First-principles data

With HSE06, we obtain for Y₅Si₃ (P6₃/mcm, #193) a density of states within about 0.4 eV of the Fermi level of 0.442 states/eV per atom. With GGA-PBEsol, we obtain for a neutral Mg-on-Cu antisite defect (site 2 of 2) in AlCu₆Mg (P6̄m2, #187) (24-atom supercell) a density of states within about 0.4 eV of the Fermi level of 0.306 states/eV per atom. With r²SCAN, we obtain for Mo₅W₄(1 1 0) surface (I4/mmm, #139) (6.7 Å thick layer) a mean distance to the nearest neighbour of 2.673 Å, a distance between the film's outermost nuclei of 4.318 Å and a shortest distance between two atoms of 2.666 Å. With RS-DDH, we obtain for Ge replacing Si in Cu₂MgSiSe₄ (I4̄2m, #121) (1 out of 4) a calculated widest gap near the Fermi level of 1.532 eV and a calculated gap between filled and empty levels of 1.532 eV.